{"compound": "Si(110), with one H on each top Si atom", "system": "etch step H2O2(g) → H2O (near the surface, with no covalent bond to it) + O (on the site's own Si and its neighbour Si), with the surface's Si-Si (the named bond) parted (the first reaction of H2O2 near the Si-Si chain bond of (*Si)(*SiH)SiF2; once the site has reacted with 1 HF), 1.25 nm² cell", "method": "HSE06-D3(BJ)//r²SCAN+rVV10", "remark": "its k-points omit Γ, so the gap may be too wide", "calculated gap between the highest occupied and lowest unoccupied levels of the thin slab before reaction, including surface states [eV]": 2.49, "vacuum-referenced highest occupied eigenvalue of the slab prior to the step [eV]": -5.75, "slab conduction band minimum (CBM) including surface states, relative to vacuum, before reaction [eV]": -3.26, "calculated E_gap (thin slab, incl. surface states, TS) [eV]": 1.97, "calculated electronic gap of the thin slab model with surface-bound products, counting surface states [eV]": 2.49}